Simulation summary

r2SCAN gives trizinc tellurate (R-3) a ρ of 6.22 g cm⁻³, an energy above the lowest-energy combination of other phases of 30 meV atom⁻¹ and a cohesive energy E_c of 3.82 eV atom⁻¹.
HSE06 predicts that O6 Sc3 Y1 (P21/m) has a calculated VBM–CBM gap of 4.3 eV.
HSE06 predicts that Ca1 F6 Mg2 (P-31m) has a calculated VBM–CBM gap of 9.6 eV.
r2SCAN+rVV10 gives KTi2W5Bi (P4/nmm) a shear modulus G of 38 GPa and an E-modulus of 94 GPa.